Calculated properties

1. Hf3SiN (Cmcm), (110) surface, 12.9 Å film: DFT-HSE06 (remark: doubtful: it includes the strain energy of another functional's geometry) surface energy 2.42 J m⁻²
2. (100) ordered Cd₀.₂₅Zn₀.₇₅O surface (No. 121), 9.4 Å slab: DFT-r2SCAN surface energy 2.05 J m⁻²
3. (112̄0) wurtzite MnTe surface, 6.6 Å slab: DFT-r2SCAN (remark: not the ground state; doubtful: it includes the strain energy of another functional's geometry) surface energy 0.38 J m⁻²
4. Mn2Fe2Co (R-3m), (10-11) surface, 4.2 Å film: DFT-PBEsol (remark: doubtful) surface energy 3.25 J m⁻²
5. (010) Bi4 Cd1 Ga4 S1 surface (No. 160), 4.4 Å slab: DFT-r2SCAN surface energy 0.30 J m⁻²
6. RuNi4 (Immm), (001) surface, 6.2 Å film: r2SCAN-L (remark: doubtful: it includes the strain energy of another functional's geometry) surface energy 2.24 J m⁻²
7. (010) Ir1 P1 Zr2 surface (No. 11), 7.6 Å slab: r2SCAN+rVV10 (remark: doubtful: it includes the strain energy of another functional's geometry) surface energy 2.16 J m⁻²
8. (010) Hf1 O4 Zn2 surface (No. 55), 9.6 Å slab: DFT (LDA) (remark: doubtful: it includes the strain energy of another functional's geometry) surface energy 0.57 J m⁻²
9. NiAu2Zn3 (P4/mmm), (110) surface, 8.5 Å film: DFT-PBEsol surface energy 1.21 J m⁻²
10. (100) Al4 Mo1 surface (No. 87), 9.8 Å slab: PET-OMat-S (machine-learned potential) surface energy 1.78 J m⁻²
11. (010) Ti1 V3 surface (No. 63), 8.6 Å slab: DFT-r2SCAN surface energy 2.28 J m⁻²
12. (001) Ca1 Ge1 Pt1 surface (No. 198), 12.9 Å slab: DFT-PBEsol surface energy 1.17 J m⁻²